Compound & Space group & System & Theory & Surface energy σ [J m-2] \\
\hline
(11$\bar{2}$0) ordered Cd$_{0.4}$Zn$_{0.6}$Se$_{0.4}$Te$_{0.6}$ surface & No. 160 & 6.6 Å film & GGA-PBE & 0.22 \\